According to HISS, ordered WS1.5Te0.5 [#8] has an electron effective mass of 0.47 m0. According to PET-OMat-S (machine-learned potential), a neutral Se interstitial in VMo2WSe8 [#156] (relative to the pure elements, supercell of 36 atoms) (remark: doubtful: it includes the strain energy of another functional's geometry) has an E_f of 1.99 eV.